Simulation summary

At the r²SCAN+rVV10 level, C30H38S12 [P-1] shows a mean Bader basin volume (C) of 9.4 Å³, a mean Bader basin volume (H) of 6.8 Å³ and a mean Bader basin volume (S) of 24.7 Å³.
At the r²SCAN level, BePd6Sb2 [P-62m, hexagonal] shows a mean Bader basin volume (Pd) of 17.3 Å³, a mean Bader basin volume (Be) of 2.7 Å³ and a mean Bader basin volume (Sb) of 17.5 Å³.
At the r²SCAN level, Zn2La2O5 [Pnma, orthorhombic] shows a bulk modulus of 124 GPa.
At the r²SCAN level, TaLuRa2O6 [Fm-3m, cubic] shows a mean Bader basin volume (Ra) of 24.8 Å³, a mean Bader basin volume (Lu) of 11.6 Å³, a mean Bader basin volume (Ta) of 9.0 Å³ and a mean Bader basin volume (O) of 13.6 Å³.
At the r²SCAN+rVV10 level, LiAgCuBr4 [Imma] shows an electron mass (along c) of 0.54 m_e, an electron mass (along b) of 0.85 m_e and an electron mass (along a) of 1.1 m_e.
According to r²SCAN, SrPt2B [P6222] has an electrons per atom (filled shells, Pt 5d) of 9.1, a band centre from the Fermi level (filled shells, Pt 5d) of -3.31 eV, an electrons per atom (filled shells, B 2p) of 2.6 and a band centre from the Fermi level (filled shells, B 2p) of -3.95 eV.
At the r²SCAN level, RuY3B7 [Cmcm, orthorhombic] shows an electrons per atom (filled shells, Y 4d) of 2.0, a band centre from the Fermi level (filled shells, Y 4d) of -3.34 eV, an electrons per atom (filled shells, Ru 4d) of 7.0, a band centre from the Fermi level (filled shells, Ru 4d) of -3.56 eV, an electrons per atom (filled shells, B 2p) of 2.4 and a band centre from the Fermi level (filled shells, B 2p) of -4.07 eV.
According to r²SCAN, the 99Ru Mössbauer spectrum of Ru4Sc5Y [P4/mmm, tetragonal] has a mean isomer shift against Ru metal of -0.10 mm/s.
According to r²SCAN, IrZr3C [Cmcm, orthorhombic] has a states at Fermi level with spin-orbit coupling of 0.77 per eV per atom and a cohesive energy with spin-orbit coupling of 6.99 eV/atom.
At the r²SCAN level, Au5Pt5Sr2 [Pmmm, orthorhombic] shows a volume of 19.9 Å³/atom.
At the r²SCAN level, Pd5Y2Ge2 [P4/mmm, tetragonal] shows a field gradient Vzz (Ge) of 5.91 ×10²¹ V/m², a field gradient's asymmetry (Ge) of 0.00, a quadrupole coupling size (Ge) of 28.0 MHz and a highest NQR line (Ge) of 4.67 MHz.
According to r²SCAN, ZrTiMoCu [F-43m] has an absorption of a small sphere in water (400 to 700 nm) of 12 μm²/μm³ and an absorption of a small sphere in water (700 to 1350 nm) of 3.5 μm²/μm³.